{"compound": "In2 Mn1 Ni1 O6", "space_group": "P21/c", "method": "HSE06", "remark": "without scattering by spins", "300 K lattice thermal conductivity (LTC) along a from the Peierls–Boltzmann equation using HSE06 [W/m-K]": 2.93, "HSE06 phonon thermal conductivity in the b direction at 300 K from Boltzmann transport theory [W/m-K]": 3.36, "lattice thermal cond. κ_latt ∥ c (T = 300 K, HSE06, Boltzmann eq.) [W/m-K]": 2.79, "average isotopically pure lattice thermal conductivity at 300 K (BTE, HSE06) [W/m-K]": 2.96, "κL along the highest-κL direction (BTE, HSE06, 300 K) [W/m-K]": 3.36}
{"compound": "Ga5 Pt3 Y2", "space_group": "Cmc21", "method": "r2SCAN with the coupling to phonons", "γ (r2SCAN) [mJ/(mol K²)]": 14.80}